{"formula": "interstitial O near SiO2 on the (0001) and (000-1) faces of 4H-SiC", "case": "3.9 Å into the amorphous SiO2 from interface 2, the C face, (000-1), of 4H-SiC against SiO2, bonded to 2 Si at charge 0, bonded to 2 Si at charge -2", "xc": "TASK", "remark": "one site in one model; one charge is only metastable; includes a wider rearrangement of the stack; its rebonding leaves an atom further out short of a bond; the defect moves or rebonds away from this site; not converged with the cell's size; its depth differs with its charge; the same calculation in HSE06 missed its lab check", "-1/-2 CTL referenced to the 4H-SiC VBM [eV]": -0.44}